DFT results

Sc4S3 (space group Cmmm, No. 65) was studied in r2SCAN, where its rate of change of the top mode's frequency with pressure equals 6.9 cm-1/GPa, its mode gamma of the highest-energy phonon equals 1.69, its γ_min for phonon modes with ω ≥ 50 cm-1 equals 0.6 and its B0 equals 92 GPa.
Within r2SCAN, RbZn(SO4)Cl (space group P2_1/c, No. 14) is found to have a phonon cut-off frequency ν_max of 1271 1/cm, an ωLO,max at Γ of 1271 1/cm, an average phonon frequency of 387 1/cm, a Debye temperature ΘD based on the mean phonon frequency ⟨ω⟩ of 742 K, a largest frequency gap in the phonon band structure of 310 1/cm and a zero-point vibrational energy of 72.0 meV per atom.
Within r2SCAN+U, Co(VO)2(PO4)2 (space group P2_1/c, No. 14) (calculated at 600 K) is found to have a κ_lat (a axis) of 2.9 W m-1 K-1, a lattice contribution to the b-axis thermal conductivity of 2.7 W m-1 K-1 and a κL,c of 2.2 W m-1 K-1.
Within r2SCAN, orthorhombic Cr2B is found to have a percentage change in lattice constant a for a volume change of 1% of 0.37, a relative change in lattice constant b (%) for a volume expansion of 1% of 0.30 and an axial strain εc (%) at a volume strain of 1% of 0.33.
Within r2SCAN+rVV10, rock-salt BaS (space group Fm-3m) (at 600 K) is found to have a phonon frequency below which 50% of the heat is carried for a grain size of 100 nm of 62 1/cm and a phonon frequency below which 90% of the heat is carried for a grain size of 100 nm of 111 1/cm.
Within r2SCAN, ErAgW2O8 (space group C2/m, No. 12) is found to have an Ag phonon band center of 72 1/cm, an Er phonon band center of 130 1/cm, a W phonon band center of 199 1/cm and an O phonon band center of 466 1/cm.
Free holes in Y3Ag3TiS8 (space group R-3m, No. 166) was studied in r2SCAN + spin-orbit coupling (remark: The undoped crystal's own electrons and holes change the coefficient by 10 μV/K or more up to 10¹⁹ per cm³ at 900 K, and the second set's often at heavier doping and lower temperature too. Those values hang on the gap, and on giving electrons and holes the same relaxation time. r2SCAN usually makes a gap too narrow. HSE06 gives these bands a gap of 1.70 eV), where its thermoelectric power at 300 K and a carrier density of 1e+18 cm⁻³ equals 613 uV/K, its thermoelectric power at 300 K and a carrier density of 1e+19 cm⁻³ equals 415 uV/K, its thermoelectric power at 300 K and a carrier density of 1e+20 cm⁻³ equals 221 uV/K and its thermoelectric power at 300 K and a carrier density of 1e+21 cm⁻³ equals 52 uV/K.
Within r2SCAN+U, CoMnSeO6 (space group C2/c, No. 15) (calculated at 600 K) is found to have a phonon frequency below which 50% of the heat is carried for a grain size of 100 nm of 123 1/cm and a phonon frequency below which 90% of the heat is carried for a grain size of 100 nm of 279 1/cm.